hybrid DFT (HSE06) gives the (100) surface of Nb2S [C2/m] (13.6 Å film) a work function of 3.95 eV.
DFT-PBEsol gives Mg2CuNiGe2 [Ibam] (remark: without LO-TO splitting) a top zone-centre optical mode of 263 cm-1.
DFT (r2SCAN) gives orthorhombic In2Ga2PSb3 [Amm2, no. 38] an E_form of -0.22 eV atom⁻¹.
GW (G₀W₀@HSE06) gives W2SSeTe2 [P3m1] a computed maximum gap around the Fermi energy of 0.992 eV and a computed HOMO-LUMO gap of 0.992 eV.
DFT-PBEsol predicts that a neutral Zr-on-Hf antisite defect (site 1 of 2) in rhombohedral Hf4Zr3C7 [R-3m, no. 166] (pure-element reservoirs, 42-atom supercell) has an E_form of 0.15 eV.
PET-MAD-S 1.6 (machine-learned potential) gives a (10-11)-oriented rhombohedral Sc4Ir2Pt surface [R-3m, no. 166] (d_slab = 11.5 Å) a γ_surf of 1.73 J/m².
DFT-PBEsol gives the (110) surface of Rh4Al [I4/m] (4.2 Å film) a density of states within about 0.2 eV of the Fermi energy of 1.548 states/eV per atom.
SOGGA gives monoclinic Sn5Ge11 [Pm, no. 6] a computed HOMO-LUMO gap of 0.000 eV.
hybrid DFT (HSE06) predicts that a neutral missing Ca atom in tetragonal Ca2AgIn5 [I4/mmm, no. 139] (periodic cell with 32 atoms) has a density of states within about 0.4 eV of the Fermi energy of 0.415 states/eV per atom.
BEEF-vdW predicts that a Hg substitutional on Zn in tetragonal PtCu6Zn [P4/mmm, no. 123] (substituted fraction x = 1/4) has a density of states within about 0.4 eV of the Fermi energy of 0.286 states/eV per atom.
r2SCAN+SOC gives P substituting for Si (site 9 of 10) in Sn3GeSi10 [Cm] (1 in 50) (remark: doubtful: it includes the strain energy of another functional's geometry) a substitutional energy of 0.49 eV.
DFT (LDA) gives a (11-20)-oriented trigonal BaSbAs surface [P3m1, no. 156] (d_slab = 7.2 Å) a density of states within about 0.2 eV of the Fermi energy of 0.485 states/eV per atom.